Simulation summary

Calculations on one impact of a neutral 50 eV Ar atom on clean (100) surface of silicon with buckled dimers in a p(2×2) arrangement (30° from the surface normal, b = 0.69 Å from Si (at the top) and b = 1.27 Å from Si (1.4 Å below top), T_slab = 0 K, depth below the uppermost host atom, negative above) with r2SCAN molecular dynamics (remark: one trajectory, not a mean) yield an instantaneous projectile kinetic energy (t = 0.8 fs) of 50.01 eV, an instantaneous projectile kinetic energy (t = 5 fs) of 49.86 eV, an instantaneous projectile kinetic energy (t = 9.2 fs) of 48.95 eV, an instantaneous projectile kinetic energy (t = 13.5 fs) of 45.86 eV, an instantaneous projectile kinetic energy (t = 18.1 fs) of 31.20 eV and an instantaneous projectile kinetic energy (t = 19.1 fs) of 25.79 eV.